DFT results

When the monoclinic Ca<sub>3</sub>V<sub>2</sub>O<sub>8</sub> (100)/tetragonal K<sub>2</sub>HgO<sub>2</sub> (110) heterojunction is calculated with r²SCAN+rVV10 with HSE06 band edges, the valence offset (film less substrate) is -1.84 eV and the conduction offset (film less substrate) is -0.13 eV. We ran r²SCAN+rVV10 on the interface between Pt (111) and SrO (001) (rock salt structure) and found that its spacing is 2.57 Å. We ran r²SCAN+rVV10 with HSE06 band edges on the interface between Pd (111) and CuAlO<sub>2</sub> (01−12) (delafossite structure) and found that its electron barrier is 2.09 eV. We ran r²SCAN+rVV10 on I4/mmm SrO2(001) on R-3m MgCN2(01-12) and found that its work of separation is 0.40 J/m², its shortest distance across is 2.56 Å and its interface dipole is -0.15 eV.